First-principles data

L12 PdCu3 (space group Pm-3m), +2% strain applied along the [001] axis
functional: LDA (VWN)
computed band gap: 0.00 eV
measured: unstrained PdCu3 (Fm-3m): band gap = 0 eV (a metal, no gap)

Ga4GeSb2Te (space group Cm)
functional: HLE17
computed band gap: 0.00 eV

PdS2Br6 (space group P-1), using the PdSe2Br6 cell parameters
functional: HSEsol
computed band gap: 2.40 eV

WC-type RuB
functional: OFR2
computed band gap: 0.00 eV

H4CrO2Cl2 (space group C2/m), spins parallel
functional: PBE0
computed band gap: 4.22 eV

ZrTi2Pt (space group Ama2)
functional: HSE06 hybrid DFT
computed band gap: 0.00 eV

CsCaSbCl6 (space group P312)
functional: HSE06 hybrid DFT
computed band gap: 4.44 eV

Zr-V-W compound ZrVW (space group Imma), -1.2% strain applied along the [001] axis
functional: rev-vdW-DF2
computed band gap: 0.00 eV

C9H9ClO3 (space group P21), at a pressure of 0.5 GPa
functional: RS-DDH
computed band gap: 5.90 eV

C7H5Cl2NO2 (space group P-1), using the C7H5Br2NO2 cell parameters
functional: HSE06+D3(BJ)
computed band gap: 3.83 eV

Zr3TiSe2Te6 (space group P2/m)
functional: r2SCAN+D3(BJ)
computed band gap: 0.00 eV

K2LiGaF6 (space group Fm-3m)
functional: HSE06 hybrid DFT
computed band gap: 8.82 eV

Y4SeO2 (space group R-3m), ε_biax = +1% in the (11-20) plane
functional: r2SCAN+SOC
computed band gap: 0.00 eV

rubidium lead fluoride RbPb2F5 (space group I4/mmm)
functional: vdW-DF3-opt2
computed band gap: 3.80 eV

LaSc3Co4Ge2Si2 (space group I4mm)
functional: HSE06 hybrid DFT
computed band gap: 0.00 eV

strontium calcium oxide Sr3CaO4 (space group Pm-3m)
functional: HSE03
computed band gap: 4.57 eV

BaCaAsBr (space group R-3m)
functional: HSE06 hybrid DFT
computed band gap: 2.83 eV

Au2AlBSe4 (space group I-4), on the lattice of Ag2AlBSe4
functional: r2SCAN+D3(BJ)
computed band gap: 0.60 eV

iridium telluride Ir3Te4 (space group R-3m)
functional: v2-sregTM
computed band gap: 0.00 eV

S8O (space group Pca21)
functional: GW (G₀W₀@r2SCAN)
computed band gap: 3.83 eV

Ni-Cu-Sn compound Ni4Cu5Sn3 (space group P3m1), ε_biax = -0.5% in the (11-20) plane
functional: HSE06 hybrid DFT
computed band gap: 0.00 eV

Y2SiMoO8 (space group I-4)
functional: RS-DDH
computed band gap: 4.34 eV

TiGeO4 (space group C2/m)
functional: evGW0@r2SCAN
computed band gap: 5.06 eV

LiAgMoO4 (space group I-4)
functional: HSE06 hybrid DFT
computed band gap: 4.32 eV

potassium rubidium silver oxide KRb2Ag3O6 (space group P2/m)
functional: DD-r2SCANH
computed band gap: 2.93 eV

HgZn5S5Se (space group P3m1)
functional: WC
computed band gap: 0.92 eV

lanthanum palladium oxide La4PdO7 (space group C2/m), -1.5% strain applied along the [100] axis
functional: EV93
computed band gap: 0.51 eV

Y-Pd-Li compound Y3PdLi2 (space group P4/mmm)
functional: r2SCAN meta-GGA
computed band gap: 0.00 eV

Rb2Ge2PAs (space group P3m1)
functional: DFT-LDA
computed band gap: 0.33 eV

iron gallium germanide FeGa6Ge2 (space group P-62m)
functional: LDA (VWN)
computed band gap: 0.00 eV

mercury cadmium telluride Hg2Cd3Te5 (space group R3m)
functional: HSE06 hybrid DFT
computed band gap: 0.70 eV

tungsten chromium oxide W3CrO12 (space group Cm), ε_biax = +3% in the (001) plane
functional: HSE06 hybrid DFT
computed band gap: 2.64 eV